Computed values

compound	case	functional	remark	result
bare Ta(110) slab	full inhibitor layer of butanethiol (bound by BuSH → C4H9S* + ½ H2), supercell area 1.23 nm², surface density 5.7 molecules per nm²	r²SCAN+rVV10	-	electron work function 2.09 eV
a-SiO2 slab with 4.1 surface OH per nm²	reaction O-H* + HfCl4 → O-HfCl3* + HCl at a full inhibitor layer of benzoic acid (bound by PhCOOH + OH* → C7H5O2* + H2O; 3.4 per nm²), less one molecule per cell,, 1.45 nm² supercell	r²SCAN+rVV10	one patch of a glass that a learned potential made; the slab has a lower form	transition-state Bader charge of the reacting O atom -1.51 e; transition-state Bader charge of the reacting H atom 0.42 e; transition-state Bader charge of the reacting Hf atom 2.57 e; transition-state Bader charge of the reacting Cl atom -0.41 e
hexagonal-phase La2O3(0001) hydroxylated to 10.0 OH groups/nm²	reaction Ru(dmbd)(CO)3 → RuC9H10O3* (in which the surface's O-H bond parts; Ru(dmbd)(CO)3 = tricarbonyl(2,3-dimethylbutadiene)ruthenium), 1.20 nm² supercell	HSE06-D3(BJ)//r²SCAN+rVV10	not checked against measurements; the slab has a lower form; the surface has many forms, and lower ones may exist	ΔE_rxn (separated reactants → adsorbed products) -1.44 eV
bare Ru(0001) slab	bis(acetylacetonato)dicarbonylruthenium adsorbed on a full inhibitor layer of acetic acid (bound by AcOH → C2H3O2* + ½ H2; 7.6 per nm²), less one molecule per cell,, 1.57 nm² supercell	rev-vdW-DF2//r²SCAN+rVV10	not checked against measurements	energy change on adsorption of the intact molecule (negative if bound) -0.75 eV
bare W(110) slab	reaction Hf(NMe2)4 → Hf(NMe2)3* + NMe2* (Hf(NMe2)4 = tetrakis(dimethylamido)hafnium) at a full inhibitor layer of butylsilane (bound by SiH3(nBu) → SiC4H11* + ½ H2; 4.7 per nm²), lateral cell area 1.48 nm², under 10 Pa of gas	transition-state theory on rev-vdW-DF2//r²SCAN+rVV10	not checked against measurements; from a constrained structure, not a true saddle; the final products' energy is unknown; with estimated vibrations	log10 of the site-normalised net rate (s⁻¹) at 150 °C, parallel reactions not considered -73.5; log10 of the site-normalised net rate (s⁻¹) at 250 °C, parallel reactions not considered -60.8; log10 of the site-normalised net rate (s⁻¹) at 350 °C, parallel reactions not considered -52.2
a-HfO2 slab with 6.7 surface OH per nm²	reaction O-H* + HfCl4 → O-HfCl3* + HCl at a full inhibitor layer of pivalic acid (bound by tBuCOOH + OH* → C5H9O2* + H2O; 3.3 per nm²), less one molecule per cell,, 1.19 nm² supercell	rev-vdW-DF2//r²SCAN+rVV10	not checked against measurements; one patch of a glass that a learned potential made	ΔE, separated reactants → separated products -0.45 eV
a-Al2O3 slab with 7.2 surface OH per nm²	reaction [C6H5N]H* + InCp → [C6H5N]In* + CpH (InCp = (cyclopentadienyl)indium) at a full inhibitor layer of aniline (bound by aniline + OH* → C6H6N* + H2O; 4.5 per nm²), less one molecule per cell,, 1.11 nm² supercell	r²SCAN+rVV10	one patch of a glass that a learned potential made; the slab has a lower form	transition-state H–C distance (reacting atoms) 1.32 angstrom; transition-state In–N distance (reacting atoms) 2.37 angstrom; transition-state N–H distance (reacting atoms) 1.52 angstrom; shortest reacting In–C bond distance in the transition-state structure, of 5 2.70 angstrom; d(In–C)_TS, longest of 5 reacting pairs 3.63 angstrom
hydroxylated rutile SnO2(110), with 4.7 terminal OH and 4.7 bridging OH per nm²	reaction Ru(tmm)(CO)3 → Ru(tmm)(CO)2* + CO (Ru(tmm)(CO)3 = tricarbonyl(trimethylenemethane)ruthenium), 1.29 nm² supercell	r²SCAN+rVV10	sensitive to the slab's thickness	d_Ru-O (new bond, product state) 2.25 angstrom
model of the native oxide film on cobalt, wurtzite CoO(0001) with bridging OH at a surface density of 5.7 nm⁻²	reaction HfCl4 → HfCl3* + Cl* at a full inhibitor layer of 3-hexyne (bound by hexyne + H* → C6H11*; 2.8 per nm²), less one molecule per cell,, lateral cell area 1.40 nm², under 10 Pa of gas	transition-state theory on optB88-vdW//r²SCAN+rVV10	not checked against measurements; the product can fall back, so it assumes a further step that takes 1 s; this method nearly closes the oxide's gap; with estimated vibrations	log10 of the site-normalised net rate (s⁻¹) at 150 °C, parallel reactions not considered -0.8; log10 of the site-normalised net rate (s⁻¹) at 250 °C, parallel reactions not considered -0.5; log10 of the site-normalised net rate (s⁻¹) at 350 °C, parallel reactions not considered -0.2
amorphous WO3 with 4.1 OH per nm² (a model of tungsten's native oxide), carrying the product of O-H* + MoCp2H2 → O-MoH2(C5H5)* + CpH	reaction MoH2(C5H5)* + H2 → MoH3(C5H5)* + H* (with that H on an atom that held the fragment), 1.46 nm² supercell	optB88-vdW//r²SCAN+rVV10	not checked against measurements; a higher saddle may lie on the way; an unconfirmed saddle; one patch of a glass that a learned potential made	transition-state energy relative to the adsorbed state 0.92 eV; transition-state energy relative to the separated reactants 0.80 eV
bare Cu(111) slab	reaction Mo(PhEt)2 → C16H19Mo* + H* (by C-H scission; Mo(PhEt)2 = bis(ethylbenzene)molybdenum), 1.48 nm² supercell	rev-vdW-DF2//r²SCAN+rVV10	r2SCAN+rVV10 missed its lab check on barriers; crowded by its periodic images; the adsorbed molecule is an ion; the path was followed in a higher electronic state; the saddle may be that of another motion	transition-state energy relative to the adsorbed state 1.62 eV
amorphous Si3N4 film surface with NH2 and NH site densities of 4.3 and 4.3 nm⁻², respectively	bis(ethylcyclopentadienyl)ruthenium adsorbed on a full inhibitor layer of octylphosphonic acid (bound by OctPO3H2 + NH2* → PC8H18O3* + NH3; 4.3 per nm²), 1.16 nm² supercell	optB88-vdW//r²SCAN+rVV10	not checked against measurements; one patch of a glass that a learned potential made; the slab has a lower form	energy change on adsorption of the intact molecule (negative if bound) -0.82 eV
0.50 ML O/Mo(110) in the (2×1) phase (3-fold hollow sites)	reaction Hf(NMe2)4 → C8H23HfN4* + H* (by C-H scission, on the surface's metal atoms; Hf(NMe2)4 = tetrakis(dimethylamido)hafnium) at a full inhibitor layer of butanethiol (bound by BuSH → C4H9S* + ½ H2; 5.0 per nm²), 1.82 nm² supercell	optB88-vdW//r²SCAN+rVV10	not checked against measurements; a product has no bond to the surface, and might desorb	ΔE_rxn (separated reactants → adsorbed products) 0.76 eV
silicon (100)-(2×1) surface in which every dimer carries one NH2 group and one hydrogen atom (NH2 always on the same side of the row)	reaction Si-H* + Ru(tmm)(CO)3 → Si-Ru(CO)3(tmm·H)* (Ru(tmm)(CO)3 = tricarbonyl(trimethylenemethane)ruthenium) at a full inhibitor layer of butanethiol (bound by BuSH + NH2* → C4H9S* + NH3; 3.4 per nm²), 1.18 nm² supercell	r²SCAN+rVV10	an unconfirmed saddle	transition-state H–C distance (reacting atoms) 1.33 angstrom; transition-state Ru–Si distance (reacting atoms) 4.96 angstrom; transition-state Si–H distance (reacting atoms) 1.87 angstrom; transition-state Ru–C distance (reacting atoms) 3.08 angstrom
H/O/TiN(111) with a full O layer on the next-layer N sites and an H:O ratio of 1:3, H sitting on O	reaction O-H* + HfCl4 → O-HfCl3* + HCl at a full inhibitor layer of 3-hexyne (bound by hexyne + H* → C6H11*; 3.1 per nm²), lateral cell area 1.62 nm², under 10 Pa of gas	transition-state theory on r²SCAN+rVV10	not checked against measurements; from a constrained structure, not a true saddle; the true top may be higher; with estimated vibrations	Arrhenius activation energy at 250 °C, relative to the adsorbed state 1.37 eV; log10 of the pre-exponential factor for the reaction from the adsorbed state in s⁻¹ at 250 °C 10.9; log10 k_fwd (k_fwd in s⁻¹, adsorbed reactant) at 250 °C -2.3; lg of the reactive collision probability at the surface at 250 °C -15.7
TiN(111), with a full layer of NH in the places of the next N versus amorphous SiO2 with 4.1 OH per nm²	initial uptake of Mo(CO)6 with no inhibitor, precursor at 10 Pa	transition-state theory on optB88-vdW//r²SCAN+rVV10 (no better than guessing on published processes)	r2SCAN+rVV10 missed its lab check on sticking probabilities; first steps on ideal surfaces, not a film's selectivity; one patch of a glass that a learned potential made; the slab has a lower form; this approach missed its lab check on selectivity; uptake on NH-covered TiN may be too low	base-10 logarithm of the ratio of the uptake rate on NH-covered TiN to that on SiO2 at 150 °C -4.8; base-10 logarithm of the ratio of the uptake rate on NH-covered TiN to that on SiO2 at 250 °C -3.6; base-10 logarithm of the ratio of the uptake rate on NH-covered TiN to that on SiO2 at 350 °C -2.8